Computed values

orthorhombic At3Sc (space group Cmcm)
functional: HSE06+D3(BJ)
K0: 18 GPa